r2SCAN+U gives Mg11Mn7Fe2GaRhTiGe7O40 (space group R3m) a bulk modulus B of 176 GPa. r2SCAN+rVV10 predicts that MnVSe3F (space group Cm) has a formation energy from the elements of -1.32 eV atom⁻¹. r²SCAN predicts that an orthorhombic CoWNb$_2$B$_3$(170) slab (space group #63) has an E$_{vac}$ − E$_F$ of 4.14 eV. r²SCAN predicts that a tetragonal VAl$_2$O$_4$(211) slab (space group #91) (remark: may be polar) has a specific surface energy of 1.96 J/m2. r²SCAN gives Co2B (space group P6222) a bulk modulus B of 282 GPa. r²SCAN gives Nb8Si (space group C2/m) a formation energy ΔE$_{cp}$ relative to the most competing phases of 6 meV atom⁻¹ and a DOS at the Fermi level of 1.00 per eV per atom. r²SCAN predicts that AlBBeO₄ (space group Pc) has a shear modulus of 103 GPa and a Young's modulus of 256 GPa. r²SCAN gives a monoclinic Ni$_2$Y$_5$(312) slab (space group #15) (ISPIN = 1) an E$_{vac}$ − E$_F$ of 3.08 eV. HSE06 gives trigonal Sc$_4$Ba$_3$O$_9$ (space group #163) a formation energy from the elements of -3.32 eV atom⁻¹. an optimally tuned hybrid (PBE-based) predicts that RbPO3 (space group Cmcm) has a tuned percentage of short-range HF exchange of 37.9 % and a spread of the WF selected for tuning of 1.05 Å². r2SCAN+rVV10 gives triclinic Sc$_2$S$_5$ (space group #2) a formation energy from the elements of -1.54 eV atom⁻¹. r²SCAN predicts that a monoclinic Mn$_3$Sc$_2$Si(001) slab (space group #5) has a specific surface energy of 1.79 J/m2. r²SCAN gives triclinic IrZrYO$_6$ (space group #2) a crystallographic density D$_x$ of 6.82 g cm⁻³, a formation energy ΔE$_{cp}$ relative to the most competing phases of 83 meV atom⁻¹, a cohesive energy per atom of 6.36 eV atom⁻¹ and a DOS at the Fermi level of 0.17 per eV per atom. r2SCAN+rVV10 gives orthorhombic Cl$_2$OF$_6$ (space group #19) a net magnetic moment μ of 0.00 Bohr magnetons per atom. r²SCAN gives Ca2B6O11 (space group P4bm) a crystallographic density D$_x$ of 3.23 g cm⁻³, a formation energy ΔE$_{cp}$ relative to the most competing phases of 140 meV atom⁻¹ and a cohesive energy per atom of 6.54 eV atom⁻¹. r2SCAN+U predicts that tetragonal CuSr$_2$SbO$_6$ (space group #87) has a largest site-resolved magnetic moment of 0.99 Bohr magnetons, a magnetic polarization J of 0.00 T and a min(E$_{non}$-FM) − E$_{FM}$ of -41 meV per magnetic atom. HSE06 gives tetragonal AlCa$_2$Li$_9$NF$_{13}$ (space group #139) a calculated minimum direct energy gap of 3.83 eV. r2SCAN+U gives monoclinic Mn$_2$O$_5$P (space group #15) an energy by which the lowest altermagnetic ordering is favored over its best non-AM competitor of -0.2 meV per magnetic atom. r2SCAN+rVV10 gives tetragonal Sn$_3$Cu$_2$SiN$_4$ (space group #113) a net magnetic moment μ of 0.00 Bohr magnetons per atom. r²SCAN predicts that monoclinic RuCa$_3$ (space group #12) has a largest site-resolved magnetic moment of 0.08 Bohr magnetons, a magnetic polarization J of 0.00 T, an absolute DOS spin polarization at E$_F$ of 0.00 % and a min(E$_{non}$-FM) − E$_{FM}$ of -24 meV per magnetic atom. r²SCAN gives VPd6Sb (space group Fm-3m) a largest site-resolved magnetic moment of 2.08 Bohr magnetons, a magnetic polarization J of 0.00 T, an absolute DOS spin polarization at E$_F$ of 0.00 % and a min(E$_{non}$-FM) − E$_{FM}$ of -17 meV per magnetic atom. r²SCAN gives a tetragonal FeYC(101) slab (space group #131) a specific surface energy of 1.72 J/m2. r2SCAN+rVV10 gives the (010) facet of orthorhombic GaSe (gallium(II) selenide) (space group #45) a specific surface energy of 0.37 J/m2. G0W0 with spin-orbit coupling predicts that orthorhombic PtFr$_2$Sb$_2$ (space group #63) has a calculated energy gap of 1.25 eV.